HSE06 hybrid DFT predicts that a slab cut parallel to the (110) plane of Co2 Ni2 Pt1 (about 7 Å thick, orientation given in the ordered crystal's axes, with manganese in place of the outermost platinum) (remark: doubtful: the cells may be in different spin or electronic states, so their differences needn't come from the stated change) has an electron work function of 4.00 eV.
HSE06 hybrid DFT predicts that cubic C1 Sb2 Ti6 (111) [Fm-3m, No. 225] (film thickness 9.6 Å) has an electron work function of 4.02 eV.
HSE06 hybrid DFT predicts that rhombohedral Cu2 Ni2 Ru1 (10-11) [R-3m, No. 166] (film thickness 6.6 Å) has an electron work function of 4.63 eV.
HISS gives orthorhombic Ga1 Pd2 Sc2 (001) [Immm, No. 71] (film thickness 11.5 Å) an electron work function of 2.78 eV.